Calculated properties

1. CoCu2Al4 (Cm, monoclinic): DFT-r2SCAN bulk modulus 129 GPa
2. Ni3GeSe4 (I-42m), (100) surface, 10.7 Å film: HISS average DOS within approximately ±0.2 eV of the Fermi level 0.372 states/eV per atom
3. InGaCrAlO6 (R3, rhombohedral): DFT-r2SCAN effective mass of electrons 0.37 m_e
4. SrGeV2O8 (C2/m, monoclinic): MGGAC hole effective mass (harmonic mean over directions) 1.923 m_e
5. Y2ZrIr3 (P63/mmc), (10-10) surface, 4.9 Å film: DFT-PBEsol average DOS within approximately ±0.2 eV of the Fermi level 1.028 states/eV per atom
6. AlB2-type ScB2 (P6/mmm, hexagonal), fluorine atom occupying a boron lattice site (F(B)), 1 of 16 replaced: DFT-r2SCAN average DOS within approximately ±0.4 eV of the Fermi level 0.266 states/eV per atom
7. Ti4AuInN2 (P-6m2, hexagonal), tin atom occupying an indium lattice site (Sn(In)), 1 of 4 replaced: SG4 average DOS within approximately ±0.4 eV of the Fermi level 0.522 states/eV per atom
8. TaWC (P-3m1): DFT-r2SCAN average DOS within approximately ±0.4 eV of the Fermi level 0.336 states/eV per atom
9. ZrPd2Cu (I4/mmm, tetragonal), (100) facet, film thickness 3.9 Å: r²SCAN+rVV10 electron work function 4.3 eV
10. TaV2N (C2/m, monoclinic), (001) facet, film thickness 11.2 Å: DFT-PBEsol electron work function 3.7 eV
11. Ca2Ru3CoGe4 (P-4m2, tetragonal): DFT-r2SCAN average DOS within approximately ±0.4 eV of the Fermi level 0.533 states/eV per atom
12. delafossite YCuO2 (R-3m, rhombohedral), (10-10) facet, film thickness 4.1 Å: DFT-PBEsol electron work function 4.6 eV
13. CaPd2Sn (P6_3/mmc, hexagonal), (10-10) facet, film thickness 11.8 Å: DFT-HSE06 calculated bandgap 0.0 eV
14. MnCo3Ga2 (Cmmm, orthorhombic), (010) facet, film thickness 17.8 Å: DFT-r2SCAN (remark: doubtful) electron work function 4.7 eV
15. monazite-type CaSO4, neutral oxygen vacancy defect (Vac(O)) (site 1 of 4), 24-site supercell, all Δμ = 0 relative to the elemental phases: DFT (LDA) (remark: doubtful: it includes the strain energy of another functional's geometry) ΔEf 3.5 eV
16. Ru5Rh4Pt (Pm), neutral Ru-on-Rh antisite (next to 2 Pt, 4 Rh and 6 Ru), 40-atom cell: DFT-PBEsol average DOS within approximately ±0.4 eV of the Fermi level 1.128 states/eV per atom
17. L10 CoNi (P4/mmm), (110) surface, 5.1 Å film: rMGGAC (remark: doubtful: the run may have ended in a false, metastable or unconverged electronic or spin state) magnetic moment per atom 1.4 Bohr magnetons per atom
18. Y5Ru2Au (Fmmm, orthorhombic), neutral ruthenium vacancy defect (Vac(Ru)) (site 1 of 2), 32-atom supercell: DFT-HSE06 average DOS within approximately ±0.4 eV of the Fermi level 0.691 states/eV per atom
19. Si3Ge2Sn (Cm, monoclinic): PET-OMat-S (machine-learned potential) ΔHf 0.1 eV per atom
20. Hf2InC (R3m), (11-20) surface, 9.8 Å film: r²SCAN+SOC average DOS within approximately ±0.2 eV of the Fermi level 0.644 states/eV per atom
21. Sr2HfS4 (Pbam, orthorhombic), (100) facet, film thickness 7.3 Å: optPBE-vdW (remark: doubtful: it includes the strain energy of another functional's geometry) γ_surf 1.0 J/m^2
22. 2H-CdI2 (P-3m1), sheet, 4 layers: rev-vdW-DF2 electron affinity 4.2 eV
23. La6CuSe5 (C2/m): DFT-r2SCAN unit-cell parameter a 7.492 Å, unit-cell edge length b 12.96 Å, length of lattice vector c 7.483 Å
24. rhombohedral CrCl3, 2D slab, 1L: rev-vdW-DF2 electron affinity 5.0 eV
25. CaIrGa4 (Pmma, orthorhombic), (001) facet, film thickness 6.9 Å: DFT-HSE06 calculated bandgap 0.0 eV
26. Ru2Al3 (I4/mmm, tetragonal), molybdenum atom occupying a ruthenium lattice site (Mo(Ru)), 1 of 10 replaced: revTPSS (remark: doubtful: it includes the strain energy of another functional's geometry) ΔE_sub 1.8 eV
27. Sr2SbBr (R-3m, rhombohedral), (11-20) facet, film thickness 4.7 Å: PET-MAD-S 1.6 (machine-learned potential) γ_surf 0.5 J/m^2
28. BaAg2SiSe2Te2 (C2, monoclinic), (100) facet, film thickness 14.7 Å: TASK (remark: doubtful: the cells may differ in a second way, such as a distortion that only some of them made, so their differences needn't come from the stated change) ionisation energy 5.2 eV
29. Bi3SbO2S4 (Cm): DFT-r2SCAN photon energy at which the absorption coefficient reaches 10 μm⁻¹ 2.250 eV, R at 589 nm 37.10 %, refractive index n (λ = 589 nm) 4.098, extinction coefficient k at 589 nm 0.266, refractive index n (λ = 193 nm) 1.225, extinction coefficient k at 193 nm 1.932
30. V2W (P-3m1, trigonal), (10-10) facet, film thickness 7.3 Å: HSEsol electron work function 3.9 eV
31. ordered PbS0.6Se0.4 (C2/m, monoclinic), bromine atom occupying a sulfur lattice site (Br(S)) (site 1 of 2), 1 of 9 replaced: DFT-HSE06 ΔE_sub 0.2 eV
32. Sc5AsTe5 (C2/m, monoclinic), (100) facet, film thickness 12.0 Å: r²SCAN+SOC average DOS within approximately ±0.2 eV of the Fermi level 0.622 states/eV per atom